Simulation summary

formula, system, theory, remark, result
a free-standing (10-10) film of 6 cation layers cut from wurtzite (P63mc) AlN, "2×1 cell, with 2 H2O taken up on each face per 31 Å² cell", PBEsol on r2SCAN+rVV10 geometries, not checked against measurements, energy relative to bulk wurtzite (P63mc) and isolated H2O at 0 K -138.9 meV per cation
Ge–H bond-breaking reaction of SiGe with HF in aqueous media (cluster model: Ge(SiH3)2(OH)–H), "with 3 extra explicit water molecules and 1 M etchant, via an associative route", r2SCAN-D4/SMD//B3LYP-D4, this method missed its lab check; ωB97M-V's barriers for Ge and SiGe are far above those from measured etch rates, "maximum Gibbs energy rise from the reactants or any minimum to a later transition state at 25 °C 104.7 kJ mol⁻¹; log₁₀(k_TST/s⁻¹) per bond (25 °C, [etchant] = 1 M) -5.5"